Within LAK on r2SCAN geometries, an In atom (bonded to 6 O; 3.97 Å from the defect) at an O vacancy holding two H (charge +2; as one H on metal and a hydroxyl; the missing O was bonded to 2 In and 2 Zn; nearest metals In at 1.9 Å, Zn at 2.1 Å, Zn at 2.2 Å, In at 2.6 Å and Zn at 3.7 Å) in amorphous phase of In-Ga-Zn-O with 5:1:3 cation stoichiometry (remark: such values missed their lab check, which had only other elements; a learned potential made the glass) is found to have a ¹¹⁵In quadrupole coupling C_Q (eQV_zz/h) of 176 MHz.
Within r2SCAN with HSE06 band edges, Ni_Al in Al₃InP₄ (space group P-43m, cubic) (an ordered alloy) (remark: a charge may not be stable; this method missed its lab check) is found to have a highest thermodynamically stable charge state of 2 e.
Within r2SCAN with semicore states, an In atom (bonded to 6 O at 2.08 to 2.36 Å) (the lower in coupling of 2 such) in non-crystalline In-Ga oxide of metal composition In:Ga = 2:1 (defect-free, quenched sample 4) (remark: such values missed their lab check, which had only other elements; a learned potential made the glass) is found to have a ¹¹⁵In quadrupole coupling C_Q (eQV_zz/h) of -172 MHz.
Ti randomly substituted for Ni in NiSi (space group Pnma, orthorhombic) (6.2 per 100 lattice sites, or 12% of the Ni sites, atoms at rest, averaged over directions) was studied in r2SCAN + Kubo-Greenwood on PBEsol geometries (remark: a cell changed shape, which a film might not allow), where its residual resistivity ρ0 equals 174 μΩ-cm and its residual resistivity per unit defect concentration equals 28 μΩ cm per % of sites.
Within r2SCAN, a free-standing [100] NW (diameter 0.75 nm) of Al₃Ru₂ (space group I4/mmm, tetragonal) (10 atoms per repeat, as Al6Ru4) (remark: magnetic here, unlike the bulk, perhaps spuriously; functionals differ widely on its moments; another spin state competes) is found to have a N(EF) of 0.582 states/(eV atom).
polar o-Hf₀.₅Zr₀.₅O₂ with 18.8% of the cations replaced by Tm and 4.69% of the O sites left vacant as compensation (stress-free, one quasi-random Hf13Zr13Tm6O61 cell) was studied in r2SCAN+rVV10 (remark: the polar phase is strongly distorted), where its mean bond distance of Tm to its bonded neighbours equals 2.282 Å.
Within r2SCAN on HSE06 geometries, Mo on Al's site in wurtzite AlN (space group P63mc) (charge +1, spin 1, about C3v symmetry, nucleus: Al with 4 N at 1.87 to 1.91 Å, 3.18 Å from the atom with the most spin, mean of 6 alike) is found to have a ²⁷Al CQ of 3.51 MHz and a net unpaired spin inside the atomic Voronoi polyhedron of 0.010 electrons.
Within HSE06, the (V_Al–Ga_Al) defect complex in θ-Al₂O₃ (space group C2/m, monoclinic) (charge -2, spin 1/2, on the Al site with 4 O at a mean 1.77 Å and the Al site with 4 O at a mean 1.77 Å, about C1 symmetry, nucleus: Al with 6 O at 1.84 to 1.97 Å, part of the defect, 3.54 Å from the atom with the most spin) (remark: the isotropic part lacks core polarization) is found to have a smallest-magnitude principal value of the ²⁷Al hyperfine tensor of 0.56 MHz, an intermediate-magnitude principal value of the ²⁷Al hyperfine tensor of -0.76 MHz and an aluminum-27 A-tensor principal value with the largest magnitude of -0.78 MHz.
Within TASK on r2SCAN+rVV10 geometries, Sb-doped 2H-MoTe₂ (P63/mmc) with 1% of Te sites substituted (2.6×10²⁰ cm⁻³) (bulk layered crystal, periodic array of neutral dopants, at the undoped r2SCAN+rVV10 lattice, no spin-orbit coupling) (remark: not checked against measurements) is found to have a Fermi level depth below the valence band maximum (undoped host, rigid-band approximation, same hole concentration) of 0.090 eV and a DOS(EF) of the pristine host under equivalent rigid-band hole doping of 5.7e+21 per eV per cm³.
Within rev-vdW-DF2//r2SCAN+rVV10, a neutral As atom on Si's site in H/3C-SiC(001)-2×1 (1.52 nm² cell) (remark: r2SCAN+rVV10 missed its lab check; a carrier lies partly on the slab's underside) is found to have a ΔE_seg (L9 → L1, surface layer), <0 favourable of -0.63 eV, an energy of the atom in the third layer between the dimer rows relative to the ninth layer of 0.13 eV, a segregation energy from layer 9 to layer 3 (beneath a dimer row), negative if favorable of 0.24 eV and a segregation energy from layer 9 to the outermost layer with the H at that surface site desorbed as ½ H₂, negative if favored of -2.43 eV.
the gas-phase dissociative ionization e⁻ + HfEt(NMe2)2 → HfEt(NMe2) + NMe2⁺ (rearranged) + 2 e⁻ was studied in B2GP-PLYP-D3(BJ)//ωB97X-D3(BJ) (remark: not checked against measurements; the spin-orbit correction may lower a closed shell slightly too much), where its thermochemical reaction threshold ΔE(0 K) equals 9.62 eV.
Within rev-vdW-DF2, an ordered monolayer of the thiol C12H10S (R-SH → RS* + H*, R = biphenyl-4-yl, H* on a surface anion) on pristine GaN(10-10) (2.43 molecules per nm², 2 per cell) is found to have an average number of molecule–surface bonds of 1.5 per molecule, an average S–Ga bond length (molecule–surface) of 2.29 Å and a C–Ga adsorption bond length (C of the molecule, Ga of the surface) of 2.35 Å.
A Mn atom (in HMnS; bonded to S, and to 2 O of the surface) of the adsorbed product of the step O-Mn(EtCp)* + H2S → O-Mn(SH)* + EtCpH (earlier: Mn(EtCp)2 binds at O-H and loses EtCp as EtCpH) on α-cristobalite SiO2(101) with 4.9 single silanols per nm² (coverage 0.61 per nm²) was studied in r2SCAN on r2SCAN+rVV10 geometries (remark: the product may have lower forms), where its ground-state partial charge on Mn from Bader analysis equals 1.40 e and its local spin magnetic moment on Mn in the ground state equals 4.29 Bohr magnetons.
SiH3(NMe2) adsorbed on bare Ru(10-10) (coverage 1.09 per nm², reacted: split into SiC2H6N (on Ru) and 3 × H (on Ru), 3 Si-H bonds opened) was studied in vdW-DF2 (remark: the same calculation in r2SCAN+rVV10 missed its lab check), where its adsorption energy with surface reaction, referenced to the gas-phase molecule (exothermic negative) equals -2.50 eV.
A Ga atom (with a share of the trapped electrons; neighbours O at 1.88, 1.88 and 1.93 Å; nearest metal Ga at 2.78 Å; 1.5 Å from the defect) at an O vacancy (charge 0; the missing O was bonded to 2 In and 2 Ga; nearest metals Ga at 1.5 Å, In at 1.8 Å, In at 2.2 Å, Ga at 2.5 Å and Ga at 3.7 Å) in amorphous In-Ga oxide (In:Ga = 1:2) was studied in r2SCAN (remark: such values missed their lab check; a learned potential made the glass), where its ⁷¹Ga quadrupole coupling constant (C_Q) equals 22.9 MHz and its η (EFG) equals 0.39.
Within PBEsol ΔSCF on r2SCAN+rVV10 geometries, an S atom (bonded to 4 W of the surface) of reacted SOCl2 (split into S (on W), O (on W) and 2 × Cl (on W)) on adsorbate-free W(110) (coverage 0.88 per nm²) (remark: its lab check passed, but had no case like this; other products may be lower) is found to have an EB(S 2p3/2) (EF = 0, calibrated to one experimental line) of 162.09 eV.